Formula; System; Theory; Remark; Adsorption-induced vacuum level shift ΔE_vac (relative to the surface without adsorbate) [eV]
a-Al₂O₃ functionalized with OH at 7.2 groups/nm²; reacted Hf(NEtMe)4 (turned into C12H33HfN4 (with H from the slab, on O)), adsorbed at a surface density of 0.45 × 10¹⁴ per cm²; r2SCAN on r2SCAN+rVV10 geometries; "one small patch, and a learned potential made the glass; the surface is metastable, as it has a lower form; other products may be lower"; -0.47
amorphous SiO2 with 4.1 OH per nm²; adsorbed product of the step O-H* + O-Si(nPr)(OMe)2* → (O)2Si(nPr)(OMe)* + MeOH (earlier: Si(nPr)(OMe)3 binds at O-H and loses OMe as MeOH), coverage 0.69 per nm²; r2SCAN on r2SCAN+rVV10 geometries; "one small patch, and a learned potential made the glass; the surface is metastable, as it has a lower form; the product may have lower forms"; -0.48
bare Si(100), with buckled dimers (p(2×2)); intact adsorbed SiCl2, coverage 0.85 per nm²; r2SCAN on r2SCAN+rVV10 geometries; at best metastable, as a reacted form is lower; 0.07
bare amorphous InGaZnO4; intact adsorbed ClF3, coverage 0.86 per nm²; r2SCAN on r2SCAN+rVV10 geometries; "one small patch, and a learned potential made the glass; partly dissociated, with a bond stretched by over 18%; at best metastable, as a reacted form is lower"; 0.41
pristine monoclinic HfO₂(001); reacted acetic acid (split into C2H3O (on Hf and O) and OH (on Hf)), adsorbed at a surface density of 0.95 × 10¹⁴ per cm²; r2SCAN on r2SCAN+rVV10 geometries; "the surface is metastable, as it has a lower form; other products may be lower"; -0.63
OH/H-terminated AlN(10-10) (one OH on each top-layer Al, one H on each top-layer N); reacted SiCl4 (split into Cl3Si (on O) and Cl (with no bond to the surface)), adsorbed at a surface density of 1.08 × 10¹⁴ per cm²; r2SCAN on r2SCAN+rVV10 geometries; "the surface is metastable, as it has a lower form; other products may be lower"; 1.09
(0001) face of beta-Si₃N₄ bearing 6.0 NH₂ and 6.0 NH species per square nanometre; adsorbed product of the step Hf-N-H* + WF6 → Hf-N-WF5* + HF (earlier: HfCl4 binds at N-H and loses Cl as HCl, then NH3 replaces the grafted group's Cl with NH2, releasing HCl (three times)), adsorbed at a surface density of 0.67 × 10¹⁴ per cm²; r2SCAN on r2SCAN+rVV10 geometries; the product may have lower forms; 1.53